## reaction SiF3(NH3)⁺(g) → SiF2(NH3)(g) + F⁺(g)
ωB97M-V//ωB97X-D3(BJ) results
remark: not checked against measurements
dissociation energy at 0 K: 16.12 eV

## gas-phase dissociation RhCp(CO)(CNMe)⁺ → RhCp(CNMe) + CO⁺, CNMe: methyl isocyanide
ωB97M-V//ωB97X-D3(BJ) results
remark: not checked against measurements; a ground state's spin is unsure
dissociation energy at 0 K: 10.00 eV